* aqueous-phase deprotonation step [Ni(SO$_4$)(H$_2$O)$_5$] → [Ni(SO$_4$)(OH)(H$_2$O)$_4$]⁻ + H⁺, ligand, in any protonation state: sulfate: PBE0-D3(BJ)/SMD//B3LYP-D4 with 12 explicit outer waters (remark: the same calculation in ωB97M-V/SMD missed its lab check; the method's mean absolute error on like measurements is 2.2 log units) pKa value at 25 °C 8.5